DFT results

n-butane (C4H10), -3.6% biaxial strain in the (001) plane, other dimensions held
functional: rVV10
remark: doubtful: two programs disagree under rVV10
hole mass (harmonic mean over directions): 1.954 m_e

C3ClN (space group P2_1/m), at 3 GPa
functional: HSE06+D3
volume: 15 Å³ per atom